Simulation summary

Calculations on SrF2 (space group Fm-3m) (fluorite-type structure, in shear on (001) along [100], other stresses relaxed) with r2SCAN (remark: past the first instability in r2SCAN) yield a smallest fluorine–fluorine separation at maximum stress between atoms that were neighbours at zero strain of 2.69 Å, a maximum F-F distance at maximum stress among pairs that are neighbors at zero strain of 3.35 Å, a smallest strontium–fluorine separation at maximum stress between atoms that were neighbours at zero strain of 2.38 Å and a longest Sr-F distance at maximum stress among pairs that are neighbours in the undeformed lattice of 2.85 Å.